DFT results

We ran DFT (r2SCAN) on tetragonal AgPN$_2$ [I$\bar{4}$2d] and found that its maximum Pockels coefficient r$_{max}$ is 1.65 pm/V, its largest product of the cubed refractive index and the Pockels coefficient is 21.4 pm/V and its largest n³r divided by the dielectric constant along the field is 1.92 pm/V.

We ran r2SCAN and r2SCAN+rVV10 on Rb2Se3 [Cmc21] and found that its maximum Pockels coefficient r$_{max}$ is 38.7 pm/V, its largest product of the cubed refractive index and the Pockels coefficient is 535 pm/V and its largest n³r divided by the dielectric constant along the field is 64.1 pm/V.

We ran DFT (r2SCAN) on NaBaIrH6 [F-43m] and found that its maximum Pockels coefficient r$_{max}$ is 4.07 pm/V, its largest product of the cubed refractive index and the Pockels coefficient is 26.3 pm/V, its largest n³r divided by the dielectric constant along the field is 2.84 pm/V and its refraction index is 1.864.

We ran DFT (r2SCAN) on ZnBe2Se3 [Cc] and found that its maximum Pockels coefficient r$_{max}$ is 0.67 pm/V, its largest product of the cubed refractive index and the Pockels coefficient is 9.41 pm/V and its largest n³r divided by the dielectric constant along the field is 1.14 pm/V.

We ran DFT (r2SCAN) on Na3Sr(CO3)(PO4) [P21] and found that its maximum Pockels coefficient r$_{max}$ is 1.26 pm/V, its largest product of the cubed refractive index and the Pockels coefficient is 4.55 pm/V and its largest n³r divided by the dielectric constant along the field is 0.46 pm/V.

When pseudo-orthorhombic CaAl$_2$Si$_2$O$_8$ is calculated with DFT (r2SCAN), the maximum Pockels coefficient r$_{max}$ is 0.54 pm/V, the largest product of the cubed refractive index and the Pockels coefficient is 2.16 pm/V and the largest n³r divided by the dielectric constant along the field is 0.31 pm/V.

When hexagonal GaS [P$\bar{6}$m2] is calculated with r2SCAN and r2SCAN+rVV10, the maximum Pockels coefficient r$_{max}$ is 1.88 pm/V, the largest product of the cubed refractive index and the Pockels coefficient is 30.5 pm/V and the largest n³r divided by the dielectric constant along the field is 3.23 pm/V.

When trigonal Sr$_2$Zn$_2$O$_2$TeS [P3m1] is calculated with DFT (r2SCAN), the maximum Pockels coefficient r$_{max}$ is 2.39 pm/V, the largest product of the cubed refractive index and the Pockels coefficient is 21.0 pm/V and the largest n³r divided by the dielectric constant along the field is 2.16 pm/V.